Calculated properties

## elementary step H2O* → OH* + H* over Mo(110) in the presence of 1.7 adsorbed PhEt molecules per nm², 1.75 nm² cell, PhEt: ethylbenzene
rev-vdW-DF2 results
remark: not checked against measurements; the search may have missed a lower arrangement of the layer
energy of reaction with all species adsorbed separately: -1.38 eV